Calculated properties

zinc-blende ZnS (space group F-43m), interstitial Ni
functional: r²SCAN with HSE06 band edges
remark: a lower state may be missing
zero-phonon energy for electron capture at a centre of charge +1: 1.69 eV
E_rel (e⁻ capture at q = +1): 0.35 eV
average phonon energy ⟨ħω⟩ for electron trapping at a defect of charge +1: 26 meV
HR factor S, lower limit (e⁻ capture, charge state +1): 13.4
classical activation energy for non-radiative electron capture by a centre of charge +1: 1.29 eV
FWHM at 300 K of the luminescence from electron capture by a centre of charge +1: 0.33 eV

tetragonal ordered In0.5Al0.5P (space group P-4m2), tungsten replacing aluminum (W_Al)
functional: hybrid DFT (HSE06)
ZPL for capture of a valence-band hole (initial charge state 0): 1.28 eV
lattice reorganization energy λ (h⁺ capture, initial q = 0): 0.11 eV
Eem (radiative h⁺ capture, initial charge 0): 1.17 eV
emission bandwidth at 300 K for hole capture by a center of charge 0: 0.18 eV

tetragonal BaTiO3 (space group P4mm), Mn on Ba's site
functional: hybrid DFT (HSE06)
remark: the perfect host is probably unstable at 0 K; this method missed its lab check on levels
ZPL for capture of a valence-band hole (initial charge state 0): 2.23 eV
lattice reorganization energy λ (h⁺ capture, initial q = 0): 1.97 eV
mean energy of the phonons coupled to hole capture by a centre of charge 0: 41 meV
Huang–Rhys factor (lower bound) for hole capture in the 0 charge state: 48.6
classical barrier ΔEb for non-radiative hole capture in the 0 charge state: 0.01 eV

tetragonal zirconium silicate (space group I41/amd), niobium replacing zirconium (Nb_Zr)
functional: r²SCAN with HSE06 band edges
remark: this method missed its lab check on levels
ZPL for capture of a valence-band hole (initial charge state 0): 3.98 eV
lattice reorganization energy λ (h⁺ capture, initial q = 0): 0.77 eV
mean energy of the phonons coupled to hole capture by a centre of charge 0: 95 meV
Huang–Rhys factor (lower bound) for hole capture in the 0 charge state: 8.1
classical barrier ΔEb for non-radiative hole capture in the 0 charge state: 3.34 eV
emission bandwidth at 300 K for hole capture by a center of charge 0: 0.66 eV

tetragonal ordered Ga0.5Al0.5Sb (space group P-4m2), molybdenum replacing gallium (Mo_Ga), ordered alloy
functional: hybrid DFT (HSE06)
zero-phonon energy for electron capture at a centre of charge +1: 0.62 eV
E_rel (e⁻ capture at q = +1): 0.15 eV
average phonon energy ⟨ħω⟩ for electron trapping at a defect of charge +1: 19 meV
HR factor S, lower limit (e⁻ capture, charge state +1): 8.1
classical activation energy for non-radiative electron capture by a centre of charge +1: 0.36 eV
emission maximum assuming radiative electron capture by a center of charge +1: 0.47 eV

cubic ordered InAs0.25P0.75 (space group P-43m), interstitial nickel atom (Ni_i), ordered alloy
functional: r²SCAN+rVV10 with HSE06 band edges
remark: a lower state may be missing
zero-phonon energy for electron capture at a centre of charge +1: 0.59 eV
E_rel (e⁻ capture at q = +1): 0.13 eV
average phonon energy ⟨ħω⟩ for electron trapping at a defect of charge +1: 23 meV
HR factor S, lower limit (e⁻ capture, charge state +1): 5.9
classical activation energy for non-radiative electron capture by a centre of charge +1: 0.39 eV
FWHM at 300 K of the luminescence from electron capture by a centre of charge +1: 0.20 eV

monoclinic arsenic selenide, vanadium replacing arsenic, Wyckoff position 4e, coordinated by 3 Se at 2.42 Å on average
functional: r²SCAN+rVV10 with HSE06 band edges
remark: this method missed its lab check on levels
ZPL for capture of a valence-band hole (initial charge state -1): 1.35 eV
lattice reorganization energy λ (h⁺ capture, initial q = -1): 0.23 eV
mean energy of the phonons coupled to hole capture by a centre of charge -1: 21 meV
Huang–Rhys factor (lower bound) for hole capture in the -1 charge state: 11.0
classical barrier ΔEb for non-radiative hole capture in the -1 charge state: 1.37 eV
emission bandwidth at 300 K for hole capture by a center of charge -1: 0.26 eV

tetragonal ordered Ge0.25Si0.75 (space group P-4m2), palladium replacing silicon (Pd_Si), ordered alloy, Wyckoff position 1c coordinated by 4 Si atoms at 2.36 Å on average
functional: DD-RSH-CAM
remark: this method missed its lab check on levels
zero-phonon energy for electron capture at a centre of charge +1: 0.66 eV

zinc-blende gallium phosphide, strontium replacing gallium (Sr_Ga)
functional: r²SCAN with HSE06 band edges
remark: this method missed its lab check on levels
zero-phonon energy for electron capture at a centre of charge 0: 1.45 eV
E_rel (e⁻ capture at q = 0): 0.33 eV
average phonon energy ⟨ħω⟩ for electron trapping at a defect of charge 0: 28 meV
classical activation energy for non-radiative electron capture by a centre of charge 0: 0.97 eV
FWHM at 300 K of the luminescence from electron capture by a centre of charge 0: 0.32 eV

Al4Sb3As (space group P-43m), interstitial Ni, an ordered alloy
functional: DD-RSH-CAM
remark: a lower state may be missing; this method missed its lab check on levels
zero-phonon energy for electron capture at a centre of charge +2: 1.04 eV
E_rel (e⁻ capture at q = +2): 0.09 eV
emission maximum assuming radiative electron capture by a center of charge +2: 0.95 eV
FWHM at 300 K of the luminescence from electron capture by a centre of charge +2: 0.16 eV

ferroelectric LiTaO3 (space group R3c), Nb on Ta's site
functional: r²SCAN with HSE06 band edges
remark: the carriers may be the host's own; a charge may not be stable
zero-phonon energy for electron capture at a centre of charge +3: 4.50 eV
E_rel (e⁻ capture at q = +3): 1.33 eV
average phonon energy ⟨ħω⟩ for electron trapping at a defect of charge +3: 78 meV
HR factor S, lower limit (e⁻ capture, charge state +3): 17.0
classical activation energy for non-radiative electron capture by a centre of charge +3: 1.89 eV
FWHM at 300 K of the luminescence from electron capture by a centre of charge +3: 0.80 eV

α-Ga2O3 (space group R-3c), interstitial Ag
functional: DD-RSH-CAM
remark: a lower state may be missing; this method missed its lab check on levels
zero-phonon energy for electron capture at a centre of charge +2: 3.28 eV
E_rel (e⁻ capture at q = +2): 1.31 eV
average phonon energy ⟨ħω⟩ for electron trapping at a defect of charge +2: 74 meV
HR factor S, lower limit (e⁻ capture, charge state +2): 17.7
classical activation energy for non-radiative electron capture by a centre of charge +2: 0.74 eV
emission maximum assuming radiative electron capture by a center of charge +2: 1.97 eV